Task: estimate the optB88-vdW result for CoRuSi2 [No. 123].
Answer: calculated band gap 0.00 eV

Task: estimate the PBE result for Zr3NbO8 [No. 139] (remark: without LO-TO splitting).
Answer: top optical phonon 645 cm⁻¹

Q: What does PBE give for WS3 [No. 221]?
A: The energy of formation is -0.02 eV per atom.

Task: estimate the r²SCAN result for ordered ScGa0.5Al0.5O3 [No. 8] (keeping the In2GaAlO6 lattice).
Answer: calculated smallest direct gap 3.363 eV